Calculations on ordered Hf0.75Ti0.25O2 [C222] with HSE yield a calculated electronic band gap of 4.65 eV.